DFT (LDA) predicts that Al2CO (P-4m2, no. 115) has a hole effective mass (harmonic mean over directions) of 0.702 m0. r2SCAN+rVV10 predicts that Bi4S3SeTe2 (R3m, no. 160) has a hole effective mass (harmonic mean over directions) of 0.637 m0.